DFT results

GGA-PBEsol run on HfGeSi2O8 [P3, no. 143] finished: average electron effective mass = 0.65 m0
HSE run on HgAs2 [Pna2_1, no. 33] finished: computed VBM–CBM gap = 0.92 eV